DFT results

compound; space group; method; result
LiAgHgCl4 (lithium silver mercury chloride); Imma, no. 74; DFT-r2SCAN; "nearest-neighbour Hg–Cl distance 2.53 angstrom; nearest-neighbour Li–Cl distance 2.57 angstrom; nearest-neighbour Ag–Cl distance 2.71 angstrom"
Zr8Co2Zn; C2/m; DFT-r2SCAN; "nearest-neighbour Zr–Co distance 2.42 angstrom; nearest-neighbour Zr–Zn distance 2.77 angstrom"
Cu2Cr3TaS8 (copper chromium tantalum sulfide); Pm, no. 6; DFT-r2SCAN; "nearest-neighbour Cu–S distance 2.21 angstrom; nearest-neighbour Ta–S distance 2.34 angstrom; nearest-neighbour Cr–S distance 2.35 angstrom"
CaAg2HgBr6 (calcium silver mercury bromide); R3, no. 146; r²SCAN+rVV10; "nearest-neighbour Ag–Br distance 2.77 angstrom; nearest-neighbour Hg–Br distance 2.77 angstrom; nearest-neighbour Ca–Br distance 2.86 angstrom"
Y2Ni3CuGe4; P-4m2; DFT-r2SCAN; "nearest-neighbour Ni–Ge distance 2.34 angstrom; nearest-neighbour Cu–Ge distance 2.41 angstrom; nearest-neighbour Y–Ge distance 3.08 angstrom"
CrNi14Si; P4/mmm; DFT-r2SCAN; "smallest nickel–nickel separation d_min 2.45 angstrom; nearest-neighbour Ni–Si distance 2.46 angstrom; nearest-neighbour Cr–Ni distance 2.47 angstrom"
intermetallic Y2MnNi2; Immm, no. 71; DFT-r2SCAN; "nearest-neighbour Mn–Ni distance 2.53 angstrom; nearest-neighbour Y–Ni distance 2.88 angstrom"
Ba2Ge (barium germanide); Fm-3m, no. 225; DFT-r2SCAN; nearest-neighbour Ba–Ge distance 3.47 angstrom
Li3MnV4O12 (lithium manganese vanadium oxide); P1, no. 1; r²SCAN+U; "nearest-neighbour V–O distance 1.64 angstrom; nearest-neighbour Li–O distance 1.93 angstrom; nearest-neighbour Mn–O distance 2.10 angstrom"
La6InSe5 (lanthanum indium selenide); C2/m, no. 12; r²SCAN+rVV10; "nearest-neighbour La–Se distance 3.04 angstrom; nearest-neighbour La–In distance 3.13 angstrom"
Cs3Pm3PaS8; R-3m; r²SCAN+rVV10; "nearest-neighbour Pa–S distance 2.75 angstrom; nearest-neighbour Pm–S distance 2.82 angstrom; nearest-neighbour Cs–S distance 3.50 angstrom"
Cs2HgMnBr6 (cesium mercury manganese bromide); Fm-3m, no. 225; r²SCAN+U+rVV10; "nearest-neighbour Mn–Br distance 2.67 angstrom; nearest-neighbour Hg–Br distance 2.79 angstrom; nearest-neighbour Cs–Br distance 3.86 angstrom"
Tl4BiPa3O12 (thallium bismuth protactinium oxide); Im-3m, no. 229; DFT-r2SCAN; "nearest-neighbour Bi–O distance 2.14 angstrom; nearest-neighbour Pa–O distance 2.17 angstrom; nearest-neighbour Tl–O distance 3.07 angstrom"
FeMo2S4 (iron molybdenum sulfide); C2/c, no. 15; DFT-r2SCAN; "nearest-neighbour Mo–S distance 2.35 angstrom; nearest-neighbour Fe–S distance 2.39 angstrom"
DyNiGe2 (dysprosium nickel germanide); Immm, no. 71; DFT-r2SCAN; "nearest-neighbour Ni–Ge distance 2.34 angstrom; nearest-neighbour Dy–Ge distance 2.90 angstrom; nearest-neighbour Dy–Ni distance 3.09 angstrom"
C13H12N4O9S; P-1; r²SCAN+rVV10; "nearest-neighbour H–N distance 1.02 angstrom; nearest-neighbour H–O distance 1.03 angstrom; nearest-neighbour C–H distance 1.08 angstrom; nearest-neighbour C–O distance 1.22 angstrom; nearest-neighbour O–N distance 1.23 angstrom; smallest carbon–carbon separation d_min 1.38 angstrom"
C12H12CdI2N6; P-1, no. 2; r²SCAN+rVV10; "nearest-neighbour C–H distance 1.08 angstrom; nearest-neighbour C–N distance 1.30 angstrom; nearest-neighbour Cd–N distance 2.43 angstrom; nearest-neighbour Cd–I distance 2.89 angstrom"
Zr4SnGe; P4/mcc; DFT-r2SCAN; "smallest germanium–germanium separation d_min 2.79 angstrom; smallest tin–tin separation d_min 2.79 angstrom; nearest-neighbour Zr–Ge distance 2.86 angstrom"
TaFeGe (tantalum iron germanide); P-62m, no. 189; DFT-r2SCAN; "nearest-neighbour Fe–Ge distance 2.42 angstrom; nearest-neighbour Ta–Ge distance 2.65 angstrom"
HoNi2Si2 (holmium nickel silicide); I4/mmm, no. 139; DFT-r2SCAN; "nearest-neighbour Ni–Si distance 2.28 angstrom; nearest-neighbour Ho–Si distance 3.03 angstrom"
La5Pb3As (lanthanum lead arsenide); P6_3/mcm, no. 193; DFT-r2SCAN; "nearest-neighbour La–As distance 2.98 angstrom; nearest-neighbour La–Pb distance 3.39 angstrom"
intermetallic Sc3NbPd12; P4/mmm, no. 123; DFT-r2SCAN; "nearest-neighbour Nb–Pd distance 2.75 angstrom; smallest palladium–palladium separation d_min 2.75 angstrom; nearest-neighbour Sc–Pd distance 2.75 angstrom"
intermetallic Mg14ZnBi; P-6m2, no. 187; DFT-r2SCAN; "smallest magnesium–magnesium separation d_min 3.07 angstrom; nearest-neighbour Mg–Zn distance 3.07 angstrom; nearest-neighbour Mg–Bi distance 3.17 angstrom"
Ag4GeTe3; Cc; r²SCAN+rVV10; "nearest-neighbour Ge–Te distance 2.66 angstrom; nearest-neighbour Ag–Ge distance 2.69 angstrom; nearest-neighbour Ag–Te distance 2.75 angstrom"